Calculated properties

With r2SCAN on HSE06 geometries, we obtain for the complex formed by a Ca substitutional on Hf and a Ta substitutional on Hf in monoclinic HfO2 [P21/c] (charge -2, spin 1/2, about C1 symmetry, nucleus: Hf with 7 O at 2.05 to 2.24 Å, 3.41 Å from the atom with the most spin) a net spin on the atom (in its Voronoi cell) of 0.010 electrons.

With HSE06, we obtain for the complex formed by a Ga substitutional on Zr and a Ta substitutional on Zr in monoclinic ZrO2 (charge -1, spin 1/2, about C1 symmetry, nucleus: Ta with 7 O at 2.02 to 2.22 Å, part of the defect and with the most spin) a net spin on the atom (in its Voronoi cell) of 0.613 electrons, a net s spin on the atom (in its PAW sphere) of 0.077 electrons, a net p spin on the atom (in its PAW sphere) of 0.002 electrons, a net d spin on the atom (in its PAW sphere) of 0.602 electrons and a net f spin on the atom (in its PAW sphere) of 0.001 electrons.